Simulation summary

Within r2SCAN, MgMn2Ga (space group I4/mmm) is found to have a crystal density of 5.38 g/cm3, a cohesive energy (E_coh) of 2.83 eV atom⁻¹ and a DOS at EF of 0.426 per eV per atom.
V11Mn8Al5 (space group P4/nmm) was studied in r2SCAN, where its crystal density equals 5.68 g/cm3, its cohesive energy (E_coh) equals 4.25 eV atom⁻¹ and its DOS at EF equals 0.42 per eV per atom.
Within r2SCAN+U, Cu6B12O25 (space group C2) is found to have a crystal density of 4.06 g/cm3 and an E_compound − E_competing phases of 49 meV per atom.
Nd2PdPb (space group P2_1/c) was studied in r2SCAN, where its crystal density equals 9.03 g/cm3, its E_compound − E_competing phases equals 52 meV per atom and its DOS at EF equals 0.52 per eV per atom.